Task: estimate the r2SCAN meta-GGA result for monoclinic Ge5Se7 [C2/m, No. 12].
Answer: lattice parameter a 12.88 Å, lattice parameter b 3.722 Å, lattice parameter c 12.43 Å, density ρ 5.208 g/cm³, average distance from each atom to its closest neighbor 2.556 Å and ∠(a, c) of the conventional cell 101.4 deg